With r2SCAN+rVV10, we obtain for a MgMnF4(010) slab (#15) (10.8 Å slab) an ionization potential of 6.26 eV.

With DFT (PBEsol), we obtain for a RbCl2F(110) slab (#123) (16.8 Å slab) an ionization potential of 6.09 eV.

Calculations on a sheet of Sc2Sb2Se3Te3 (Cm) (1 layer) with HSE06+D3(BJ) (remark: doubtful) yield an ionization potential of 5.26 eV.

Calculations on the (100) surface of AgZnVO4 (I-4) (5.1 Å film) with r2SCAN meta-GGA yield an ionization potential of 7.00 eV.

Calculations on a Ba2CdP2(110) slab (#36) (12.9 Å slab) with r2SCAN meta-GGA yield an ionization potential of 2.58 eV.

Calculations on a CdZn4SSe4(100) slab (#119) (6.0 Å slab) with r2SCAN meta-GGA yield an ionization potential of 5.73 eV.

With DFT (PBEsol), we obtain for a TlCdSbCl6(11-20) slab (#149) (13.7 Å slab) an ionization potential of 6.62 eV.

With HSE12, we obtain for a FrLuS2(11-20) slab (#194) (4.0 Å slab) an ionization potential of 5.74 eV.

Calculations on the (100) surface of BaCaZnP2 (Cmc21) (8.3 Å film) with HSE06 hybrid DFT yield an ionization potential of 3.76 eV.

Calculations on a tin monoxide(010) slab (#19) (10.9 Å slab) with DFT (PBEsol) yield an ionization potential of 5.12 eV. In experiments on SnO (P4/nmm), the ionisation energy is 4.65 eV (film, p-type, measured in air, photoelectron spectroscopy in air).

Calculations on a Ca2CdAs2(110) slab (#36) (12.4 Å slab) with DFT (PBEsol) yield an ionization potential of 3.25 eV.

Calculations on the (100) surface of PbS2 (Pnnm) (10.8 Å film) with HSE06 hybrid DFT yield an ionization potential of 4.81 eV.